r²SCAN gives orthorhombic Ce2PbZn5 [Cmcm, orthorhombic] an electron occupation of the 5d subshell per cerium atom of 2.7, a band center ε_5d − E_F of occupied Ce states of -2.05 eV, an electron occupation of the 4f subshell per cerium atom of 1.2, a band center ε_4f − E_F of occupied Ce states of -0.34 eV, an electron occupation of the 3d subshell per zinc atom of 10 and a band center ε_3d − E_F of occupied Zn states of -7.36 eV.

r²SCAN predicts that orthorhombic SbTaV2 [Ama2, orthorhombic] has a max. atomic-sphere spin moment m_s of 0.35 Bohr magnetons, a splitting between spin-up and spin-down bands averaged over the top 1 eV of filled states of 0.016 eV, an average spin splitting in the lowest 1 eV of unoccupied states of 0.016 eV and an energy difference E_non-AM − E_AM between the most stable non-altermagnetic and altermagnetic orders of 0.5 meV per magnetic atom.

r2SCAN+rVV10 gives Rb4ScNp3S8 [R-3m] an electron effective mass of 0.56 m₀.

r²SCAN predicts that hexagonal In4Mg6Sr [P-6m2, hexagonal] has a calculated band gap of 0.00 eV.

r2SCAN+rVV10 predicts that rhombohedral Bi8S3 [R-3m, rhombohedral] has an interband contribution to ε_2 at 3 eV of 26 and an interband contribution to ε_2 at 5 eV of 5.9.

r²SCAN predicts that cubic NiRhTa6 [Pm-3, cubic] has an average Bader charge of Ta of 0.49 e, an average Bader charge of Ni of -1.12 e and an average Bader charge of Rh of -1.82 e.

r2SCAN+rVV10 shifted to the HSE06 gap gives orthorhombic Cl4CsCuNa2 [Cmcm, orthorhombic] a direct absorption onset at α = 1 μm⁻¹ of 4.46 eV, a calculated E_onset − E_g of 0.16 eV, a direct absorption onset at α = 10 μm⁻¹ of 6.50 eV, an absorption coefficient at 589 nm from direct transitions of 0.00 per μm and an ideal solar cell efficiency η (thickness L = 0.5 μm, direct absorption) of 0.0 %.

r2SCAN+rVV10 gives Ca2InSbAs [P21/m] an interband contribution to ε_2 at 3 eV of 11 and an interband contribution to ε_2 at 5 eV of 8.1.